formula, system, theory, remark, "E_th (thermochemical, 0 K) [eV]"
gas-phase negative ion formation via e⁻ + MoOF2 → MoOF⁻ + F, -, B2GP-PLYP-D3(BJ)//ωB97X-D3(BJ), not checked against measurements, 4.26
gas-phase dissociative electron attachment e⁻ + MoCl5(NMe3) → MoCl5⁻ + NMe3, -, ωB97M-V//ωB97X-D3(BJ), not checked against measurements, -3.50
the gas-phase dissociative ionization e⁻ + NMe2Pr → (CH3)2NCHCH2CH3 + H⁺ + 2 e⁻, "parent molecule: N,N-dimethylpropylamine", B2GP-PLYP-D3(BJ)//ωB97X-D3(BJ), this method's mean absolute error is over its lab check's limit, 17.38
the gas-phase dissociative electron attachment e⁻ + Sn(acac) → Sn + acac⁻, acac: acetylacetonato, PBE0-D3(BJ)//ωB97X-D3(BJ), not checked against measurements; an atom's spin-orbit lowering may be too small, 0.86
gas-phase ion-pair formation e⁻ + AlF3(SMe2) → AlF3⁻ + Me2S⁺ + e⁻, -, ωB97M-V//ωB97X-D3(BJ), not checked against measurements, 9.01
gas-phase ion-pair formation e⁻ + RuCp(allyl)(CO) → Ru(allyl)(CO)⁺ + Cp⁻ + e⁻, -, r2SCAN-D4//ωB97X-D3(BJ), not checked against measurements, 9.48
gas-phase EI fragmentation CHF2Br + e⁻ → [CHF2]⁺ + Br + 2e⁻, -, ωB97M-V//ωB97X-D3(BJ), -, 11.51
electron-induced ion-pair dissociation of gaseous RhH(CO)4 into CO⁺ and RhH(CO)3⁻, -, B2GP-PLYP-D3(BJ)//ωB97X-D3(BJ), not checked against measurements, 13.59
the gas-phase dissociative ionization e⁻ + BF3(OH2) → BF3⁺ + H2O + 2 e⁻, -, ωB97M-V//ωB97X-D3(BJ), "not checked against measurements; unsure, as CCSD(T) disagrees", 15.54
the gas-phase dissociative ionization e⁻ + GaH2(NHtBu) → GaH(NHtBu) + H⁺ + 2 e⁻, -, CCSD(T)//ωB97X-D3(BJ), not checked against measurements, 17.09
the gas-phase dissociative electron attachment e⁻ + WCpH2 → WH2 + Cp⁻, -, PBE0-D3(BJ)//ωB97X-D3(BJ), not checked against measurements; a ground state's spin is unsure, 2.44
the gas-phase dissociative electron attachment e⁻ + Ir(acac)(CO) → Ir(CO)⁻ + acac, acac: acetylacetonato, r2SCAN-D4//ωB97X-D3(BJ), not checked against measurements, 2.45
gas-phase dipolar dissociation CF3OCH3 + e⁻ → CF3⁻ + OCH3⁺ (rearranged) + e⁻, parent molecule: methyl trifluoromethyl ether, ωB97M-V//ωB97X-D3(BJ), not checked against measurements, 9.80
gas-phase reaction e + MoHCl3 → MoHCl2 + Cl⁺ + 2e, -, CCSD(T)//ωB97X-D3(BJ), not checked against measurements, 16.77
gas-phase dissociative electron attachment e⁻ + MoCl(PMe3)2 → Mo(PMe3)2 + Cl⁻, -, ωB97M-V//ωB97X-D3(BJ), not checked against measurements, 1.30
gas-phase dissociative ionization e⁻ + SnCl2(OEt) → SnCl(OEt) + Cl⁺ + 2 e⁻, -, B2GP-PLYP-D3(BJ)//ωB97X-D3(BJ), not checked against measurements, 14.58
the gas-phase dissociative electron attachment e⁻ + SbH2(NCO) → SbH2⁻ + NCO, -, B2GP-PLYP-D3(BJ)//ωB97X-D3(BJ), not checked against measurements, 2.04
gas-phase dissociative ionization e⁻ + ZrCl3(NHtBu) → ZrCl3⁺ + NHtBu + 2 e⁻, -, ωB97M-V//ωB97X-D3(BJ), not checked against measurements, 12.04
the gas-phase ion-pair formation e⁻ + InH3(NH3) → InH3⁻ + NH3⁺ + e⁻, -, CCSD(T)//ωB97X-D3(BJ), not checked against measurements, 10.30
gas-phase dissociative electron attachment e⁻ + SeMe(CF3) → SeMe⁻ + CF3, -, PBE0-D3(BJ)//ωB97X-D3(BJ), not checked against measurements, 1.02
gas-phase dissociative ionization e⁻ + CoCp(CO) → Co(CO) + Cp⁺ + 2 e⁻, -, ωB97M-V//ωB97X-D3(BJ), "not checked against measurements; unsure, as CCSD(T) disagrees; spin-contaminated", 12.14
Cl⁻ production by DEA to gas-phase Ta(CF3)Cl4 with Ta(CF3)Cl3 as the neutral fragment, -, r2SCAN-D4//ωB97X-D3(BJ), not checked against measurements, 0.32
gas-phase ion-pair formation e⁻ + SnH2(tBu) → SnH2⁻ + tBu⁺ + e⁻, -, ωB97M-V//ωB97X-D3(BJ), not checked against measurements, 6.80
the gas-phase ion-pair formation e⁻ + HfCl3(NH3) → HfCl3⁻ + NH3⁺ + e⁻, -, B2GP-PLYP-D3(BJ)//ωB97X-D3(BJ), not checked against measurements, 9.74